According to r2SCAN-D4//ωB97X-D3(BJ), gaseous CuCl(NH3) (name: amminechlorocopper) (remark: not checked against measurements; the double hybrid and the other functionals disagree) has a vertical ionisation energy (VIE) of 8.66 eV and an IE_ad of 8.63 eV. According to CCSD(T)//ωB97X-D3(BJ), gaseous SiF(OEt) (name: ethoxofluorosilicon) (remark: not checked against measurements) has a vertical ionisation energy (VIE) of 10.07 eV and an IE_ad of 9.39 eV. According to PBE0-D3(BJ)//ωB97X-D3(BJ), gaseous Sn(hmds)2 (name: bis(bis(trimethylsilyl)amido)tin) (remark: not checked against measurements) has a vertical ionisation energy (VIE) of 7.47 eV, an IE_ad of 7.10 eV, a vertical first electron affinity of 0.65 eV, an EA_ad of 1.17 eV and a vertical electron detachment energy of the anion of 1.47 eV. At the PBE0-D3(BJ)//ωB97X-D3(BJ) level, gaseous BHMe2 (name: dimethylborane) shows a vertical ionisation energy (VIE) of 11.03 eV and an IE_ad of 10.01 eV. At the CCSD(T)//ωB97X-D3(BJ) level, gaseous PCl2(OEt) (name: dichloro(ethoxy)phosphine) (remark: not checked against measurements) shows a vertical ionisation energy (VIE) of 10.14 eV, an IE_ad of 9.23 eV, an EA_ad of 0.79 eV and a vertical electron detachment energy of the anion of 3.09 eV. At the B2GP-PLYP-D3(BJ)//ωB97X-D3(BJ) level, gaseous SbFCl2 (name: dichlorofluoroantimony) (remark: not checked against measurements) shows a vertical ionisation energy (VIE) of 10.98 eV, an IE_ad of 10.70 eV, a vertical first electron affinity of 0.31 eV, an EA_ad of 1.71 eV and a vertical electron detachment energy of the anion of 3.47 eV. At the B2GP-PLYP-D3(BJ)//ωB97X-D3(BJ) level, gaseous CuCl(OH) (name: chloro(hydroxo)copper) (remark: not checked against measurements) shows a vertical ionisation energy (VIE) of 10.17 eV. At the ωB97M-V//ωB97X-D3(BJ) level, gaseous Ru(CO)(NH3) (name: ammine(carbonyl)ruthenium) (remark: not checked against measurements) shows a vertical ionisation energy (VIE) of 6.69 eV, a vertical first electron affinity of 0.51 eV, an EA_ad of 0.60 eV and a vertical electron detachment energy of the anion of 0.65 eV. At the ωB97M-V//ωB97X-D3(BJ) level, gaseous GeH3(iBu) (name: isobutylgermane) (remark: not checked against measurements) shows a vertical ionisation energy (VIE) of 10.28 eV and an IE_ad of 9.22 eV. According to B2GP-PLYP-D3(BJ)//ωB97X-D3(BJ), gaseous GaF2(NH2) (name: amidodifluorogallium) has a vertical ionisation energy (VIE) of 10.89 eV. According to r2SCAN-D4//ωB97X-D3(BJ), gaseous SnH2(vinyl) (name: dihydrido(vinyl)tin) (remark: not checked against measurements) has a vertical ionisation energy (VIE) of 7.80 eV, an IE_ad of 7.10 eV, a vertical first electron affinity of 1.20 eV, an EA_ad of 1.82 eV and a vertical electron detachment energy of the anion of 2.30 eV. At the ωB97M-V//ωB97X-D3(BJ) level, gaseous TeHI (name: hydridoiodotellurium) (remark: not checked against measurements) shows a vertical ionisation energy (VIE) of 8.53 eV, an IE_ad of 8.53 eV and an EA_ad of 1.97 eV. According to B2GP-PLYP-D3(BJ)//ωB97X-D3(BJ), gaseous TiOI2 (name: diiodooxotitanium) (remark: not checked against measurements) has a vertical ionisation energy (VIE) of 9.73 eV, an adiabatic IP (cation undergoes rearrangement) of 9.26 eV and an EA_ad of 2.56 eV. At the ωB97M-V//ωB97X-D3(BJ) level, gaseous GeH(NH2)2 (name: diamidohydridogermanium) (remark: not checked against measurements) shows a vertical ionisation energy (VIE) of 7.41 eV, an IE_ad of 6.24 eV, a vertical first electron affinity of 0.56 eV, an EA_ad of 1.44 eV and a vertical electron detachment energy of the anion of 2.33 eV. According to r2SCAN-D4//ωB97X-D3(BJ), gaseous MoO2Br2 (name: dibromodioxomolybdenum) (remark: not checked against measurements) has a vertical ionisation energy (VIE) of 10.90 eV, an IE_ad of 10.90 eV, a vertical first electron affinity of 1.84 eV, an EA_ad of 2.50 eV and a vertical electron detachment energy of the anion of 2.82 eV. According to ωB97M-V//ωB97X-D3(BJ), gaseous NiCp(OH) (name: (cyclopentadienyl)(hydroxo)nickel) (remark: not checked against measurements; spin-contaminated) has a vertical ionisation energy (VIE) of 8.45 eV and an IE_ad of 8.20 eV.